Calculated properties

Formula & Symmetry & System & Theory & Remark & Total spin magnetic moment of the cell [μ_B] & Maximum site-projected spin moment [μ_B] \\
\hline
ordered In$_{0.5}$Al$_{0.5}$As$_{0.25}$Sb$_{0.75}$ & Pmm2, #25 & Ti replacing In (TiIn) (next to 4 Sb), with 25% titanium & DFT (PBEsol) & doubtful: the moment doesn't fit the electron count, so bands are partly filled on this k-mesh & 0.875 & 0.712 \\